First-principles data

| Formula | Space group | Theory | Bottom of the unoccupied 4f states (r2SCAN+U) [eV] | Highest filled 4f level in r2SCAN+U [eV] |
|---|---|---|---|---|
| EuNi3Cu2 | P6/mmm, hexagonal | r2SCAN+U, with Eu²⁺ and U = 5 eV | 8.8 | -0.8 |